Crystal & Theory & Interatomic distance from boron to the carbon atom of the leaving ligand in the reactant [Å] & Total Mayer-Wiberg bond order to the leaving ligand & Relaxed stretching force constant of the bond being broken [N/m] & net Bader charge on the leaving group in the reactant [e] & ΔE$_{elec}$ for dissociation into unrelaxed fragments [kJ mol⁻¹] \\
\hline
gas-phase reaction B(nPr)3 → B(nPr)2 + nPr & PBE0-D3(BJ) & 1.575 & 1.01 & 352 & -0.66 & 470 \\